DFT results

crystal & system & theory & remark & wall width from the steepest gradient between rows [Å] & maximum polar displacement between domain walls normalized to the single-domain value \\
\hline
1L TiOI$_{2}$ (NbOI$_{2}$-type) with a neutral 180° domain wall & started between two chains, two walls per 4 cells & DFT (LDA) & not checked against measurements; the wall may be at a saddle, and functionals differ widely & 4.1 & 0.98 \\